## Y7Co2Te2 in Imm2, Se substituting for Te (8-fold site), 1 in 6
GGA-PBEsol results
substitution energy: -0.62 eV

## tetragonal scheelite BVO, Cd dopant on a vanadium site, 1 out of 4
LDA results
remark: doubtful: it includes the strain energy of another functional's geometry
substitution energy: 9.29 eV

## hexagonal Ag₂PdSn in No. 187, Cd dopant on a Pd site, 1 out of 9
HSE06 results
substitution energy: -0.84 eV

## tetragonal tungsten(VI) oxide in No. 130, Li dopant on a W site, 1 out of 8
BLYP results
remark: doubtful: it includes the strain energy of another functional's geometry
substitution energy: 8.09 eV

## trigonal InGa₃PAs₃ in No. 156, S dopant on a P site, 1 out of 4
GAM results
substitution energy: 0.01 eV

## tetragonal La₂Rh₄ZnGa₃ in No. 115, Ni dopant on a Zn site, 1 out of 4
BEEF-vdW results
remark: doubtful: it includes the strain energy of another functional's geometry
substitution energy: 0.72 eV

## tetragonal La₂AuAl₇ in No. 99, Ga dopant on an Al site (site 2 of 5), 1 out of 28
PET-OMAD-S (machine-learned potential) results
substitution energy: -0.48 eV

## cubic RbKHgTe in No. 216, Sr dopant on a K site, 1 out of 8
r2SCAN+D3(BJ) results
remark: doubtful
substitution energy: 0.19 eV

## cubic Pd₃Bi₂S₂ in No. 199, Sb dopant on a Bi site, 1 out of 8
r2SCAN+SOC results
remark: doubtful: it includes the strain energy of another functional's geometry
substitution energy: -0.02 eV

## Sn3Ge3Si8 in R3m, As substituting for Ge (site 3 of 3), 1 in 9
r2SCAN+rVV10 results
substitution energy: 0.58 eV

## tetragonal Mg₄Ag₃In in No. 123, Tl dopant on an In site, 1 out of 4
PET-OMAD-S (machine-learned potential) results
substitution energy: 0.18 eV

## pyrochlore-type indium disilicate, Cd dopant on an In site, 1 out of 8
r²SCAN results
substitution energy: 2.64 eV

## tetragonal MnFeSi₂ in No. 123, Zn dopant on a Fe site, 1 out of 8
r2SCAN+rVV10 results
substitution energy: 1.78 eV

## tetragonal Zr₃GeO₈ in No. 121, Li dopant on a Zr site (8-fold site), 1 out of 6
optB86b-vdW results
remark: doubtful: it includes the strain energy of another functional's geometry
substitution energy: 11.49 eV

## trigonal TiPt₂S₂Se₄ in No. 164, I dopant on a Se site (site 1 of 2), 1 out of 16
r2SCAN+D3(BJ) results
substitution energy: 0.72 eV

## Heusler LiNi₂Ge in No. 225, Mn dopant on a Ni site, 1 out of 16
PET-OMat-S (machine-learned potential) results
substitution energy: 0.70 eV

## Cd5ZnS2Se4 in Cm, As substituting for Se (site 3 of 4), 1 in 12
GGA-PBEsol results
substitution energy: 2.05 eV

## monoclinic FrRbCu₂Te₂ in No. 8, Ag dopant on a Cu site (site 1 of 2), 1 out of 12
r2SCAN+rVV10 results
remark: doubtful: it includes the strain energy of another functional's geometry
substitution energy: 0.09 eV

## RhPtNiGa in F-43m, Ru substituting for Pt, 1 in 8
r²SCAN results
substitution energy: 0.44 eV

## CaZn11 in I41/amd, Hg substituting for Zn (site 3 of 3), 1 in 22
MACE-MPA-0 (machine-learned potential) results
substitution energy: 0.42 eV

## rhombohedral Ge₇Si₅C₂ in No. 160, Ga dopant on a Ge site (site 7 of 7), 1 out of 21
SevenNet-l3i5 (machine-learned potential) results
substitution energy: -0.09 eV

## trigonal Ga₅AlP₅As in No. 156, Sn dopant on a P site (site 1 of 5), 1 out of 15
r2SCAN+D3(BJ)-ATM results
substitution energy: 2.28 eV

## hexagonal CuCNS in No. 186, Te dopant on a S site, 1 out of 8
SevenNet-l3i5 (machine-learned potential) results
substitution energy: 1.00 eV

## cubic W₃Ru in No. 223, Zr dopant on a W site, 1 out of 24
GGA-PBEsol results
substitution energy: -0.21 eV